Simulation summary

crystal, space group, case, theory, remark, result, lab value
Pb2SbI, R-3m, -, DFT-r2SCAN, -, lattice constant a 4.635 Å; lattice constant c 23.55 Å; density 7.539 g/cm³; mean distance to the nearest neighbour 3.235 Å, -
ZrAuAl, Amm2, -, DFT-r2SCAN, "doubtful: the cells may differ in a second way, such as a distortion that only some of them made, so their differences needn't come from the stated change", lattice constant a 3.263 Å; lattice constant b 4.426 Å; lattice constant c 7.670 Å; mean distance to the nearest neighbour 2.714 Å, -
ordered BiSbS0.5Te2.5, R3m, -, r2SCAN+rVV10, -, lattice constant a 4.283 Å; lattice constant c 60.82 Å; density 6.866 g/cm³; mean distance to the nearest neighbour 3.001 Å, -
In4Se5S, Cm, -1.2% uniaxial strain along [010], r2SCAN+D3(BJ), -, lattice constant a 18.98 Å; lattice constant b 3.862 Å; lattice constant c 6.952 Å; density 5.810 g/cm³; mean distance to the nearest neighbour 2.611 Å; shortest distance from Se to its first shell of neighbours 2.618 Å, -
Cu4SiGeSe6, Cm, -, DFT-r2SCAN, -, lattice constant a 6.791 Å; lattice constant b 11.63 Å; lattice constant c 6.791 Å; density 5.418 g/cm³; mean distance to the nearest neighbour 2.347 Å; β of the conventional cell 108.8 °, -
ordered AgInSe1.5S0.5, Pm, -1% uniaxial strain along [010], DFT-r2SCAN, -, lattice constant a 6.022 Å; lattice constant b 4.262 Å; lattice constant c 8.555 Å; density 5.403 g/cm³; mean distance to the nearest neighbour 2.510 Å; shortest distance from S to its first shell of neighbours 2.396 Å, -
Y2CuAl3, P3m1, -, DFT-PBEsol, -, lattice constant a 4.428 Å; lattice constant c 7.082 Å; density 4.450 g/cm³; mean distance to the nearest neighbour 2.717 Å, -
NaBiHf2O6, Imm2, -1% uniaxial strain along [001], DFT-HSE06, -, lattice constant a 5.787 Å; lattice constant b 7.971 Å; lattice constant c 5.704 Å; density 8.646 g/cm³; mean distance to the nearest neighbour 2.114 Å; shortest distance from Bi to its first shell of neighbours 2.301 Å, -
LaBiO2Se, P21/m, -3% uniaxial strain along [001], DFT-r2SCAN, -, lattice constant a 6.876 Å; lattice constant b 4.152 Å; lattice constant c 7.643 Å; density 7.252 g/cm³; mean distance to the nearest neighbour 2.452 Å; shortest distance from La to its first shell of neighbours 2.370 Å, -
quaternary Heusler MnCoNiSn, -, -, DFT-r2SCAN, -, lattice constant a 6.038 Å; density 8.791 g/cm³; mean distance to the nearest neighbour 2.614 Å; shortest distance from Mn to its first shell of neighbours 2.614 Å; longest distance from Mn to its first shell of neighbours 2.614 Å, -
8H-SiC, P63mc, at 4 GPa, DFT-r2SCAN, -, lattice constant a 3.062 Å; lattice constant c 20.02 Å; density 3.277 g/cm³; mean distance to the nearest neighbour 1.875 Å; shortest distance from Si to its first shell of neighbours 1.874 Å; longest distance from Si to its first shell of neighbours 1.882 Å, "SiC (8H, P63mc) at ambient pressure: a = 3.079, c = 20.147 Å (300 K); SiC (α (mainly 6H), P63mc) at ambient pressure: density = 3216 kg/m³, or 3.216 g/cm³ (ceramic, hot-pressed, Al-based sintering aid)"
InAl2NAs2, P3m1, -1.5% biaxial strain in the (0001) plane, DFT-r2SCAN, -, lattice constant a 3.801 Å; lattice constant c 9.441 Å; density 4.676 g/cm³; mean distance to the nearest neighbour 2.196 Å; shortest distance from In to its first shell of neighbours 2.287 Å; longest distance from In to its first shell of neighbours 2.287 Å, -